crystal & space group & theory & result \\
\hline
tetragonal intermetallic RhPt & No. 129 & PBEsol & second-order elastic constant C$_{13}$ 226.0 GPa; second-order elastic constant C$_{33}$ 413.4 GPa; second-order elastic constant C$_{44}$ 133.8 GPa; Poisson's ratio (Voigt–Reuss–Hill average) 0.317; polycrystalline longitudinal sound velocity 5.122 km/s; transverse acoustic velocity v$_{T}$ in polycrystalline form 2.651 km/s \\
tetragonal PoGa$_{2}$S$_{4}$ & No. 87 & LDA & second-order elastic constant C$_{13}$ 13.45 GPa; second-order elastic constant C$_{33}$ 104.3 GPa; second-order elastic constant C$_{44}$ 18.84 GPa; Poisson's ratio (Voigt–Reuss–Hill average) 0.165; polycrystalline longitudinal sound velocity 3.379 km/s; transverse acoustic velocity v$_{T}$ in polycrystalline form 2.141 km/s \\
tetragonal ordered Mg$_{0.8}$Zn$_{0.2}$Te & No. 119 & PBEsol & second-order elastic constant C$_{13}$ 33.25 GPa; second-order elastic constant C$_{33}$ 50.94 GPa; second-order elastic constant C$_{44}$ 17.67 GPa; Poisson's ratio (Voigt–Reuss–Hill average) 0.346; polycrystalline longitudinal sound velocity 3.704 km/s; transverse acoustic velocity v$_{T}$ in polycrystalline form 1.796 km/s \\
rhombohedral VSr$_{3}$PO$_{8}$ & No. 160 & PBEsol & second-order elastic constant C$_{13}$ 62.84 GPa; second-order elastic constant C$_{33}$ 203.8 GPa; second-order elastic constant C$_{44}$ 35.82 GPa; Poisson's ratio (Voigt–Reuss–Hill average) 0.316; polycrystalline longitudinal sound velocity 5.597 km/s; transverse acoustic velocity v$_{T}$ in polycrystalline form 2.903 km/s \\
rhombohedral Pb$_{2}$BiNbO$_{6}$ (lead bismuth niobium oxide) & No. 146 & rVV10 & second-order elastic constant C$_{13}$ 58.83 GPa; second-order elastic constant C$_{33}$ 66.39 GPa; second-order elastic constant C$_{44}$ 21.20 GPa; Poisson's ratio (Voigt–Reuss–Hill average) 0.390 \\
tetragonal ordered CdS$_{0.6}$Te$_{0.4}$ & No. 119 & rev-vdW-DF2 & second-order elastic constant C$_{13}$ 40.54 GPa; second-order elastic constant C$_{33}$ 52.97 GPa; second-order elastic constant C$_{44}$ 17.53 GPa; Poisson's ratio (Voigt–Reuss–Hill average) 0.368; polycrystalline longitudinal sound velocity 3.552 km/s; transverse acoustic velocity v$_{T}$ in polycrystalline form 1.623 km/s \\
trigonal NaLi$_{2}$YP$_{2}$ (sodium lithium yttrium phosphide) & No. 164 & PBEsol & second-order elastic constant C$_{13}$ 22.94 GPa; second-order elastic constant C$_{33}$ 54.72 GPa; second-order elastic constant C$_{44}$ 54.49 GPa; Poisson's ratio (Voigt–Reuss–Hill average) 0.133; polycrystalline longitudinal sound velocity 6.060 km/s; transverse acoustic velocity v$_{T}$ in polycrystalline form 3.944 km/s \\
trigonal intermetallic Sc$_{2}$MnNi$_{2}$Sn & No. 164 & PBEsol & second-order elastic constant C$_{13}$ 46.62 GPa; second-order elastic constant C$_{33}$ 193.6 GPa; second-order elastic constant C$_{44}$ 45.71 GPa; max. atomic spin moment m$_{s}$ 3.061 Bohr magnetons; Poisson's ratio (Voigt–Reuss–Hill average) 0.308; polycrystalline longitudinal sound velocity 4.450 km/s \\
rhombohedral intermetallic Sr$_{2}$PdPt & No. 160 & PBEsol & second-order elastic constant C$_{13}$ 9.33 GPa; second-order elastic constant C$_{33}$ 27.52 GPa; second-order elastic constant C$_{44}$ 5.03 GPa; Poisson's ratio (Voigt–Reuss–Hill average) 0.330; polycrystalline longitudinal sound velocity 2.663 km/s; transverse acoustic velocity v$_{T}$ in polycrystalline form 1.342 km/s \\
tetragonal intermetallic Mn$_{2}$RuAl$_{3}$ & No. 123 & PBEsol & second-order elastic constant C$_{13}$ 146.1 GPa; second-order elastic constant C$_{33}$ 202.7 GPa; second-order elastic constant C$_{44}$ 116.9 GPa; max. atomic spin moment m$_{s}$ 2.076 Bohr magnetons; Poisson's ratio (Voigt–Reuss–Hill average) 0.294; polycrystalline longitudinal sound velocity 6.539 km/s \\
tetragonal intermetallic VMo & No. 129 & PBEsol & second-order elastic constant C$_{13}$ 150.9 GPa; second-order elastic constant C$_{33}$ 412.7 GPa; second-order elastic constant C$_{44}$ 63.94 GPa; Drude ħω_p (rms average over x, y and z) 7.436 eV; in-plane Drude plasma frequency 7.540 eV; c-axis unscreened plasma energy 7.223 eV \\
rhombohedral RaPtBr$_{6}$ (radium platinum bromide) & No. 166 & HSE06 & second-order elastic constant C$_{13}$ 11.72 GPa; second-order elastic constant C$_{33}$ 52.29 GPa; second-order elastic constant C$_{44}$ 10.69 GPa; Poisson's ratio (Voigt–Reuss–Hill average) 0.273; polycrystalline longitudinal sound velocity 1.741 km/s; transverse acoustic velocity v$_{T}$ in polycrystalline form 0.973 km/s \\
rhombohedral ordered Sn$_{1.5}$GeSi$_{0.5}$N$_{4}$ & No. 160 & HSE06 & second-order elastic constant C$_{13}$ 107.6 GPa; second-order elastic constant C$_{33}$ 500.3 GPa; second-order elastic constant C$_{44}$ 139.2 GPa; Poisson's ratio (Voigt–Reuss–Hill average) 0.228; hardness (Vickers, empirical estimate) 23.35 GPa; polycrystalline longitudinal sound velocity 7.995 km/s \\
tetragonal intermetallic Fe$_{4}$PdPt$_{3}$ & No. 139 & PBEsol & second-order elastic constant C$_{13}$ 168.7 GPa; second-order elastic constant C$_{33}$ 330.5 GPa; second-order elastic constant C$_{44}$ 125.8 GPa; max. atomic spin moment m$_{s}$ 2.914 Bohr magnetons; Poisson's ratio (Voigt–Reuss–Hill average) 0.297; polycrystalline longitudinal sound velocity 5.032 km/s \\
IrSF & P3m1 & PBEsol+D3(BJ)-ATM+SOC & second-order elastic constant C$_{13}$ 35.63 GPa; second-order elastic constant C$_{33}$ 46.00 GPa; second-order elastic constant C$_{44}$ 23.32 GPa; Poisson's ratio (Voigt–Reuss–Hill average) 0.260 \\
tetragonal intermetallic AgLa$_{2}$Y & No. 99 & PBEsol & second-order elastic constant C$_{13}$ 29.78 GPa; second-order elastic constant C$_{33}$ 40.04 GPa; second-order elastic constant C$_{44}$ 31.78 GPa; Drude ħω_p (rms average over x, y and z) 3.947 eV; in-plane Drude plasma frequency 4.124 eV; c-axis unscreened plasma energy 3.565 eV \\
FrScTe2 & P63/mmc & PBEsol & second-order elastic constant C$_{13}$ 20.93 GPa; second-order elastic constant C$_{33}$ 66.77 GPa; second-order elastic constant C$_{44}$ 21.03 GPa; Poisson's ratio (Voigt–Reuss–Hill average) 0.260; polycrystalline longitudinal sound velocity 3.022 km/s; transverse acoustic velocity v$_{T}$ in polycrystalline form 1.720 km/s \\
B2NP & I-42d & GFN1-xTB (tight binding) & second-order elastic constant C$_{13}$ 138.8 GPa; second-order elastic constant C$_{33}$ 442.6 GPa; second-order elastic constant C$_{44}$ 242.9 GPa; Poisson's ratio (Voigt–Reuss–Hill average) 0.171; hardness (Vickers, empirical estimate) 30.99 GPa; polycrystalline longitudinal sound velocity 12.74 km/s \\
tetragonal intermetallic V$_{2}$MnFeRu$_{4}$ & No. 139 & PBEsol & second-order elastic constant C$_{13}$ 229.9 GPa; second-order elastic constant C$_{33}$ 333.2 GPa; second-order elastic constant C$_{44}$ 153.4 GPa; max. atomic spin moment m$_{s}$ 3.008 Bohr magnetons; Poisson's ratio (Voigt–Reuss–Hill average) 0.321; polycrystalline longitudinal sound velocity 6.306 km/s \\
Cd5S2SeTe2 & I-4m2 & PBEsol & second-order elastic constant C$_{13}$ 44.01 GPa; second-order elastic constant C$_{33}$ 59.08 GPa; second-order elastic constant C$_{44}$ 20.94 GPa; Poisson's ratio (Voigt–Reuss–Hill average) 0.362; polycrystalline longitudinal sound velocity 3.579 km/s; transverse acoustic velocity v$_{T}$ in polycrystalline form 1.663 km/s \\
rhombohedral KAuH$_{2}$ (potassium gold hydride) & No. 166 & PBEsol & second-order elastic constant C$_{13}$ 11.09 GPa; second-order elastic constant C$_{33}$ 21.70 GPa; second-order elastic constant C$_{44}$ 4.10 GPa; Poisson's ratio (Voigt–Reuss–Hill average) 0.377; polycrystalline longitudinal sound velocity 1.911 km/s; transverse acoustic velocity v$_{T}$ in polycrystalline form 0.851 km/s \\
tetragonal Sc$_{2}$VZnN (scandium vanadium zinc nitride) & No. 123 & PBEsol & second-order elastic constant C$_{13}$ 81.99 GPa; second-order elastic constant C$_{33}$ 329.3 GPa; second-order elastic constant C$_{44}$ 87.69 GPa; max. atomic spin moment m$_{s}$ 0.879 Bohr magnetons; Drude ħω_p (rms average over x, y and z) 2.848 eV; in-plane Drude plasma frequency 2.407 eV \\
rhombohedral AuNa$_{3}$C$_{4}$N$_{4}$ & No. 161 & HSE06 & second-order elastic constant C$_{13}$ 13.21 GPa; second-order elastic constant C$_{33}$ 32.45 GPa; second-order elastic constant C$_{44}$ 3.15 GPa; Poisson's ratio (Voigt–Reuss–Hill average) 0.385; polycrystalline longitudinal sound velocity 2.972 km/s; transverse acoustic velocity v$_{T}$ in polycrystalline form 1.286 km/s \\
KLaTe2 & R3m & PBEsol & second-order elastic constant C$_{13}$ 15.47 GPa; second-order elastic constant C$_{33}$ 43.54 GPa; second-order elastic constant C$_{44}$ 12.76 GPa; Poisson's ratio (Voigt–Reuss–Hill average) 0.277; polycrystalline longitudinal sound velocity 3.071 km/s; transverse acoustic velocity v$_{T}$ in polycrystalline form 1.706 km/s \\
tetragonal Cs$_{5}$AgBr$_{4}$ (cesium silver bromide) & No. 139 & PBEsol & second-order elastic constant C$_{13}$ 3.27 GPa; second-order elastic constant C$_{33}$ 26.58 GPa; second-order elastic constant C$_{44}$ 2.73 GPa; Poisson's ratio (Voigt–Reuss–Hill average) 0.301; polycrystalline longitudinal sound velocity 2.157 km/s; transverse acoustic velocity v$_{T}$ in polycrystalline form 1.150 km/s \\
tetragonal Al$_{2}$InP$_{2}$As & No. 119 & SG4 & second-order elastic constant C$_{13}$ 59.80 GPa; second-order elastic constant C$_{33}$ 108.2 GPa; second-order elastic constant C$_{44}$ 49.13 GPa; Poisson's ratio (Voigt–Reuss–Hill average) 0.289; hardness (Vickers, empirical estimate) 5.661 GPa; polycrystalline longitudinal sound velocity 5.819 km/s \\
trigonal ZrSn$_{4}$S$_{4}$Se$_{6}$ & No. 156 & rVV10 & second-order elastic constant C$_{13}$ 16.84 GPa; second-order elastic constant C$_{33}$ 34.41 GPa; second-order elastic constant C$_{44}$ 8.74 GPa; Poisson's ratio (Voigt–Reuss–Hill average) 0.275 \\
tetragonal intermetallic Ir$_{2}$NiGa & No. 123 & PBEsol & second-order elastic constant C$_{13}$ 248.0 GPa; second-order elastic constant C$_{33}$ 337.1 GPa; second-order elastic constant C$_{44}$ 176.3 GPa; Poisson's ratio (Voigt–Reuss–Hill average) 0.350; polycrystalline longitudinal sound velocity 4.929 km/s; transverse acoustic velocity v$_{T}$ in polycrystalline form 2.367 km/s \\
RbZnP & P63/mmc & LDA & second-order elastic constant C$_{13}$ 13.34 GPa; second-order elastic constant C$_{33}$ 63.61 GPa; second-order elastic constant C$_{44}$ 19.35 GPa; Poisson's ratio (Voigt–Reuss–Hill average) 0.225; polycrystalline longitudinal sound velocity 4.550 km/s; transverse acoustic velocity v$_{T}$ in polycrystalline form 2.712 km/s \\
BeAg2Br4 & I-42m & GFN1-xTB (tight binding) & second-order elastic constant C$_{13}$ 18.60 GPa; second-order elastic constant C$_{33}$ 30.13 GPa; second-order elastic constant C$_{44}$ 5.94 GPa; Poisson's ratio (Voigt–Reuss–Hill average) 0.392; polycrystalline longitudinal sound velocity 2.370 km/s; transverse acoustic velocity v$_{T}$ in polycrystalline form 1.000 km/s \\
Fe2Zn2Ge & P-3m1 & PBEsol & second-order elastic constant C$_{13}$ 42.96 GPa; second-order elastic constant C$_{33}$ 230.4 GPa; second-order elastic constant C$_{44}$ 31.54 GPa; max. atomic spin moment m$_{s}$ 1.861 Bohr magnetons; Poisson's ratio (Voigt–Reuss–Hill average) 0.321; polycrystalline longitudinal sound velocity 4.907 km/s \\
rhombohedral Sc$_{2}$InN (scandium indium nitride) & No. 166 & PBEsol & second-order elastic constant C$_{13}$ 48.88 GPa; second-order elastic constant C$_{33}$ 209.7 GPa; second-order elastic constant C$_{44}$ 61.09 GPa; Drude ħω_p (rms average over x, y and z) 4.393 eV; in-plane Drude plasma frequency 5.042 eV; c-axis unscreened plasma energy 2.657 eV \\